formula & system & functional & remark & thermochemical threshold energy at 0 K [eV] \\
\hline
reaction IrHCl(g) + e⁻ → IrCl⁺(g) + H(g) + 2e⁻ & - & CCSD(T)//ωB97X-D3(BJ) & not checked against measurements & 11.95 \\
the gas-phase dissociative ionization e⁻ + SiH3(OtBu) → SiH2(OtBu) + H⁺ + 2 e⁻ & - & r2SCAN-D4//ωB97X-D3(BJ) & not checked against measurements & 17.31 \\
gas-phase dissociative electron attachment e⁻ + LaCl2(NHMe) → LaCl(NHMe)⁻ + Cl & - & r2SCAN-D4//ωB97X-D3(BJ) & not checked against measurements & 4.69 \\
gas-phase ion-pair formation e⁻ + SiF(OEt) → Si(OEt)⁺ + F⁻ + e⁻ & - & ωB97M-V//ωB97X-D3(BJ) & not checked against measurements & 9.15 \\
Cl⁻ production by DEA to gas-phase GaCl(OH) with Ga(OH) as the neutral fragment & - & CCSD(T)//ωB97X-D3(BJ) & not checked against measurements & -1.46 \\
the gas-phase dissociative electron attachment e⁻ + CHFBr → CHF + Br⁻ & - & r2SCAN-D4//ωB97X-D3(BJ) & not checked against measurements & -0.22 \\
the gas-phase ion-pair formation e⁻ + AcOH → CH2C(O)OH⁺ (rearranged) + H⁻ + e⁻ & parent molecule: acetic acid & ωB97M-V//ωB97X-D3(BJ) & not checked against measurements & 11.57 \\
dissociative electron capture by Ga(SiH3) to form Ga + SiH3⁻ in the gas phase & - & ωB97M-V//ωB97X-D3(BJ) & not checked against measurements & 0.82 \\